DFT results

[PET-OMat-S (machine-learned potential)] MgTa2B6 [P6/mmm]: K0 = 245 GPa